First-principles data

When a titanium substitutional on hafnium in a sheet of hafnium sulfide HfS$_2$ (x_Ti = 11.1%) is calculated with sX-LDA, the E$_{vac}$ − E$_{CBM}$ is 5.43 eV.
When the neutral tin self-interstitial in Zr-Fe-Sn compound Zr$_6$FeSn$_2$ (P$\bar{6}$2m) (27-atom host supercell, chemical potentials taken from the elemental phases) is calculated with PET-MAD-S 1.6 (machine-learned potential), the E$_f$ is 2.20 eV.
We ran r²SCAN on a neutral zinc vacancy defect (site 3 of 3) in S$_2$Se$_3$TeZn$_6$ (P$\bar{4}$m2) (24-atom supercell) (remark: doubtful: the moment doesn't fit the electron count, so bands are partly filled on this k-mesh) and found that its cell spin magnetic moment is 0.685 μ_B and its highest spin moment of any atom is 0.270 μ_B.
We ran HSE06 on a neutral Pd vacancy (10-fold site) in Pd6Sn2P (P31m) (27-atom cell) and found that its N(E) within ~0.4 eV of E$_F$ is 0.229 states/eV per atom.
When a (010)-oriented surface of chromium arsenide CrAs$_2$ (Cmc2$_1$) (d$_{slab}$ = 5.7 Å) is calculated with r²SCAN+SOC, the net magnetization is 1.00 μB/atom.
When CMo$_4$N$_7$Zr$_4$ (Pm) is calculated with r²SCAN, the N(E) within ~0.4 eV of E$_F$ is 0.394 states/eV per atom.
When a (010)-oriented surface of hafnium zirconium titanium nitride Hf$_2$ZrTiN$_2$ (Amm2) (d$_{slab}$ = 15.0 Å) is calculated with r²SCAN+SOC (remark: doubtful: it includes the strain energy of another functional's geometry), the surface energy σ is 2.42 J/m2.
When a (100) film of CaZn2GaSi (about 8 Å thick (on the ordered crystal's own axes), with La for the outermost Ca) is calculated with r²SCAN, the workfunction is 3.57 eV.